DFT results

| Compound | System | Method | Mean Bader charge of the O bonded to it (before the kick) [e] |
|---|---|---|---|
| originally bare monoclinic HfO2(-111) on which O has been replaced by 2 Cl at 0.8 per nm² | recoil ejection of HfCl2 from the surface, kick along the outward normal to the group HfCl2 as a whole with ligands that it shared with its neighbours, which has 5 Hf-O and 3 Cl-Hf bonds to the surface and whose Hf lies 1.77 Å below the highest atom, 1.31 nm² cell at 0 K | DFT (r2SCAN) | -1.30 |